Simulation summary

Q: What does HISS give for a Si dangling bond (backed by two Si and one Ge, a model of the Pb1 centre) with Sb in place of the Si near the interface of SiO2 on fully strained Si0.75Ge0.25(001) (a∥ = a_Si) (1.0 Å into the Si0.75Ge0.25 from interface 1) (remark: one site in one model; not checked against measurements)?
A: The passivation reaction energy (negative if exothermic) exchanging atoms with rhombohedral Sb and Si (Fermi level at mid-gap of Si0.75Ge0.25) is -0.81 eV.

Task: estimate the r²SCAN result for a Si dangling bond (backed by three O) with Sb in place of the Si near the interface of nitrided SiO2 on Si(001) (5.9 Å into the amorphous SiO2 from interface 1) (remark: one site in one model; not checked against measurements).
Answer: passivation reaction energy (negative if exothermic) exchanging atoms with rhombohedral Sb and Si (Fermi level at mid-gap of Si) 1.70 eV